At the DFT (r2SCAN) level, CaAu7Zn5 (Imm2, orthorhombic) shows an elastic constant (C11) of 145 GPa, an elastic constant (C12) of 83.0 GPa, an elastic constant (C13) of 83.3 GPa, an elastic constant (C22) of 158 GPa, an elastic constant (C23) of 96.3 GPa and an elastic constant (C33) of 192 GPa.